Calculated properties

tetragonal IrNi$_{4}$Zn$_{5}$ (P4/mmm), (110) surface, 4.1 Å film by r2SCAN → work function 4.56 eV
monoclinic HfPd$_{2}$Au$_{6}$ (C2/m) by MACE-MPA-0 (machine-learned potential) (remark: without LO-TO splitting) → highest optical phonon frequency at Γ 145 cm⁻¹
tetragonal HfZr$_{3}$VN$_{5}$ (I4mm), (110) surface, 6.7 Å film by HSE12s (remark: not the ground state) → largest local magnetic moment (spin contribution) 2.123 μB
orthorhombic GaO (gallium(II) oxide) (Imm2), (110) surface, 11.5 Å film by HSEsol → computed E$_{gap}$ 0.00 eV
orthorhombic ScGe$_{3}$ (Cmcm), neutral v$_\text{Ge}$ (site 3 of 3), 32-atom cell by r2SCAN → DOS within ~0.4 eV of E$_{F}$ 0.352 states/eV per atom
VRu3 (Cmcm) by PBEsol → average volume per atom 13.2 A^3/atom
tetragonal In$_{3}$Ga$_{2}$Al$_{2}$As$_{7}$ (I-4m2), neutral v$_\text{As}$ (next to 2 Al and 2 In), 28-atom cell by PBEsol → mean outward relaxation of the nearest neighbours around the defect -0.194 Å, largest displacement of a host atom 0.750 Å
tetragonal Au$_{4}$Cu$_{5}$ (I4/mmm), Zn$_\text{Cu}$ (next to 6 Au and 6 Cu), 1 in 15 by MACE-MPA-0 (machine-learned potential) → substitutional energy -0.38 eV
FeIr3 (Pm-3m), Au substituting for Fe, 1 in 8 by PBEsol (remark: doubtful) → unit-cell edge length a 3.776 Å, average distance from the impurity site to the 12 nearest atoms 2.738 Å, atomic volume change ΔΩ/Ω$_{0}$ 2.699 %
Rh2Au3Zn4 (P-3m1), (0001) surface, 8.2 Å film by r2SCAN+SOC → work function 4.74 eV
hexagonal Zr$_{3}$CN$_{2}$ (P-6m2), Si$_\text{C}$, 1 in 6 by OFR2 → DOS within ~0.4 eV of E$_{F}$ 0.280 states/eV per atom
tetragonal Ta$_{2}$NbW$_{5}$ (P-4m2), Sc$_\text{Nb}$, 1 in 4 by r2SCAN+SOC (remark: doubtful: it includes the strain energy of another functional's geometry) → substitutional energy 1.20 eV